According to r2SCAN+rVV10, an O atom (in C4H11HfO3; bonded to H and Hf; accepting an H bond from O) of the adsorbed product of the step O-Hf(OEt)3* + H2O → O-Hf(OH)(OEt)2* + EtOH (earlier: Hf(OEt)4 monomer binds at O-H and loses OEt as EtOH) on SiO2(101) (α-cristobalite, single SiOH: 4.9 nm⁻²) (θ = 0.61 nm⁻²) (remark: the product may have lower forms) has a r(O-H) of 0.96 Å, a r(O-Hf) of 2.03 Å, a H···A distance as acceptor A in O–H···A of 1.84 Å and a height h above the top non-H atom of the adsorbate-free slab of 1.4 Å.
At the r2SCAN+rVV10 level, a surface O atom (bonded to H and 2 Al, and to In of the adsorbate; donating an H bond to O; 1.3 Å below the adsorbate-free surface's top heavy atom) beside intact adsorbed InCl3 on amorphous Al2O3 with 7.2 OH per nm² (coverage 0.90 per nm²) (remark: one small patch, and a learned potential made the glass; the surface is metastable, as it has a lower form; a bond of the surface opens) shows a r(O-H) of 1.00 Å, a smallest bonded O–Al distance of 1.87 Å, a maximum O–Al bond length of 1.95 Å, a surface–adsorbate O–In bond length of 2.39 Å and a H···O hydrogen-bond length (as donor) of 1.76 Å.